| Formula | Space group | Method | Calculated E_g [eV] | expt. |
|---|---|---|---|---|
| Au4OF2 | I-42d | HSE06 | 0.00 | - |
| orthorhombic Li2SiO3 | Cmc21 | DD-r2SCANH | 9.63 | - |
| chalcopyrite GaLiTe2 | I-42d | HSE06 | 2.50 | band gap = 2.31 eV (chalcopyrite) |
| monoclinic CoMnO4H | P21 | r2SCAN+U | 1.40 | - |